{"formula": "AgLi3F4", "sg": "Im-3m", "xc": "DFT (PBEsol)", "remark": "doubtful: the cell and its end members may not have kept one structure", "mixing enthalpy with respect to Pm-3m AgF and Pm-3m LiF [meV/atom]": 135.5}